Task: estimate the r2SCAN result for ZrVSi2O7 (C2).
Answer: heat of formation -3.05 eV/atom

Task: estimate the PBEsol result for Y2SiTe (P4/mmm).
Answer: heat of formation -1.07 eV/atom

Q: What does rVV10 give for Bi7AsS12 (Pm)?
A: The heat of formation is -0.46 eV/atom.

Q: What does LDA give for SrAg2Al3 (P6/mmm)?
A: The heat of formation is -0.34 eV/atom.

Task: estimate the MACE-MPA-0 (machine-learned potential) result for CuS (F-43m).
Answer: heat of formation -0.19 eV/atom
Experimentally, CuS (covellite, P63/mmc) has a formation enthalpy of -53.1 kJ/mol (298.15 K).

Q: What does LDA give for VTa2B2 (P4/mbm)?
A: The heat of formation is -0.77 eV/atom.

Q: What does LDA give for Y2SiSe (P4/mmm)?
A: The heat of formation is -1.42 eV/atom.

Task: estimate the optB88-vdW result for WNbGe2 (P-6m2).
Answer: heat of formation 0.08 eV/atom

Task: estimate the PBEsol result for Ni2Ge (P63/mmc).
Answer: heat of formation -0.33 eV/atom
Measurements on Ni2Ge (Pnma) find a formation enthalpy of -110.1 kJ/mol.

Task: estimate the r2SCAN result for Ti6GaAs2 (P-62m).
Answer: heat of formation -0.79 eV/atom

Q: What does r2SCAN give for Mn2Co3Tl (Cmmm)?
A: The heat of formation is 0.15 eV/atom.

Q: What does r2SCAN give for Rb3Cr3TeS5 (Cm)?
A: The heat of formation is -1.12 eV/atom.

Q: What does BEEF-vdW give for CdMg7O8 (P3m1)?
A: The heat of formation is -2.53 eV/atom.

Task: estimate the RPA@r2SCAN result for TaAg3 (P-6m2).
Answer: heat of formation 0.19 eV/atom

Q: What does rev-vdW-DF2 give for ZrAuAl (F-43m)?
A: The heat of formation is -0.63 eV/atom.

Task: estimate the r2SCAN result for HfTiTaPd (P4mm).
Answer: heat of formation -0.32 eV/atom

Q: What does PBEsol give for MgYCu2 (P63/mmc)?
A: The heat of formation is -0.20 eV/atom.

Q: What does rSCAN give for Ag2CuRu (I-4m2) (remark: doubtful: it includes the strain energy of another functional's geometry)?
A: The heat of formation is 0.49 eV/atom.

Q: What does HSE06 give for Cd3Zn2SeS3Te (Cm)?
A: The heat of formation is -0.76 eV/atom.

Task: estimate the AM05 result for TaNbPdNi (P4mm).
Answer: heat of formation -0.26 eV/atom

Task: estimate the r2SCAN result for B3 MgTe.
Answer: heat of formation -1.06 eV/atom
Experiment gives MgTe (wurtzite, P63mc) a formation enthalpy of -209.2 kJ/mol (298 K).

Task: estimate the vdW-DF-cx result for IrSiGe (Pmn21) (remark: doubtful: it includes the strain energy of another functional's geometry).
Answer: heat of formation -0.34 eV/atom

Task: estimate the r2SCAN result for Ca2Li2HfSe5 (C2/m).
Answer: heat of formation -1.78 eV/atom

Q: What does WC give for Sc2RuNi (Fm-3m)?
A: The heat of formation is -0.58 eV/atom.